DFT results

crystal; space group; method; remark; energy of formation [eV/atom]; expt.
Nb2Ni7; No. 12; r²SCAN; -; -0.25; -
MgAg2GeS4; I-42m; PBEsol+D3; doubtful: it includes the strain energy of another functional's geometry; -0.60; -
Hf2ZrMoO8; No. 111; r²SCAN; -; -3.37; -
In2GeSTe2; No. 156; r²SCAN; -; -0.27; -
AuHO; P-1; RPA@r2SCAN; doubtful: it includes the strain energy of another functional's geometry; 0.39; -
CrCdO2; No. 166; RPA@r2SCAN; -; -1.60; -
MgYAu2; P63/mmc; PBEsol; -; -0.79; -
Hf5S6Te4; No. 156; r2SCAN+D3(BJ); -; -1.51; -
SrAg2Te2; No. 164; RPA@r2SCAN; -; -0.85; -
CoCu; No. 164; LDA; doubtful: it includes the strain energy of another functional's geometry; 0.23; -
RbLa2TlSe4; No. 187; PET-OMAD-S (machine-learned potential); -; -1.49; -
Ba3NaMg4; No. 123; PBEsol; -; 0.00; -
Au2HgSiS2Se2; No. 42; r²SCAN; -; -0.20; -
Y3GaO; No. 221; PBEsol; -; -1.52; -
HgHO; No. 12; rev-vdW-DF2; -; -0.13; -
AlB2-type chromium diboride; -; HSE06; -; -0.27; formation enthalpy = -125.5 kJ/mol (hexagonal, 298 K)